[HSE] α-quartz germanium(IV) oxide, In hopping between interstitial positions, charge state +3 (remark: this method missed its lab check): ΔEm ([0 0 1] direction) = 0.42 eV
[r2SCAN+rVV10 with HSE06 band edges] Cd3BeTe4 in I-42m, Te vacancy, in the growth that favours it most: defect formation energy of the +2 charge state for EF at the valence band edge = 0.46 eV, defect formation energy of the +1 charge state for EF at the valence band edge = 1.52 eV, defect formation energy of the 0 charge state for EF at the valence band edge = 1.64 eV, defect formation energy of the -1 charge state for EF at the valence band edge = 3.49 eV, defect formation energy of the -2 charge state for EF at the valence band edge = 5.12 eV, defect formation energy of the -3 charge state for EF at the valence band edge = 7.84 eV